Compound & Symmetry & Method & Volume [Å³/atom] \\
\hline
V6CrRu & Cmmm & SevenNet-l3i5 (machine-learned potential) & 13.2 \\